Calculated properties

crystal; symmetry; case; method; remark; result; experimental value
columbite TiO2; -; [010] axis strained uniaxially by -1.2%; DFT (PBEsol); -; theoretical lowest direct band-gap energy E_dir 2.680 eV; unstrained TiO2 (anatase, I41/amd): smallest direct gap 3.5 eV
SrCa3Ge4; Cm; +2% uniaxial strain along [100]; HSE12s; -; atomic volume 26.3 Å^3/atom; -
InAuTi; F-43m, #216; -; DFT (PBEsol); doubtful; "mean high-frequency relative permittivity 27.01; direction-averaged n(0) 5.197"; -
wurtzite BeSe; P63mc, #186; -; HSE06+D3(BJ); doubtful: it includes the strain energy of another functional's geometry; relative energy vs. the sphalerite-type polymorph 8.18 meV per atom; -
ScSbCr2O6; R3, #146; -; r2SCAN meta-GGA; "not the ground state; doubtful"; hole effective mass (harmonic mean over directions) 4.157 mₑ; -
AlNbO4; Pnc2; -; MVS; -; theoretical lowest direct band-gap energy E_dir 3.976 eV; -
OsAgCsO4; I-4, #82; -; MACE-MPA-0 (machine-learned potential); without LO-TO splitting; top zone-centre optical mode 813 cm⁻¹; -
ordered Al0.5Ga0.5Te; Cm, #8; -; DFT-LDA; -; E_f -0.37 eV atom⁻¹; -
ordered Sn0.125Ge0.875; P-4m2, #115; -; HSE06 hybrid DFT; -; atomic volume 24.4 Å^3/atom; -
W2P; I4/mcm, #140; -; RPA@r²SCAN; doubtful: it includes the strain energy of another functional's geometry; E_f -0.01 eV atom⁻¹; -
ordered CdBeS1.5Se0.5; Amm2, #38; at 7.5 gigapascals; DFT (PBEsol); -; atomic volume 18.0 Å^3/atom; -
CaHfSe3; P-1; -; AM05; doubtful: it includes the strain energy of another functional's geometry; E_f -1.45 eV atom⁻¹; -